- HfSiO4 glass, reaction Si-O + NH3 → Si-NH2 + H-O of one molecule with one Si-O bond, at one 1.59 Å bond picked as typical, with the attacked Si bonded to 4 O, and the leaving O to 1 Si and 1 Hf at an angle of 157° to the bond, before the molecule comes: r2SCAN+rVV10 (remark: a learned potential made the glass) Bader atomic charge Q of the attacked silicon centre 3.24 e, AIM charge on the departing oxygen atom -1.49 e
- SiO2 (amorphous, densified), reaction Si-O + NH3 → Si-NH2 + H-O of one molecule with one Si-O bond, unreacted network without the molecule, at one low-product-energy Si–O bond of 1.63 Å, attacked Si with 4 O neighbours, leaving O with 2 Si neighbours, bond angle 138° to it at the leaving O: r2SCAN+rVV10 (remark: the glass is a bond-switching model) Bader atomic charge Q of the attacked silicon centre 3.26 e, AIM charge on the departing oxygen atom -1.62 e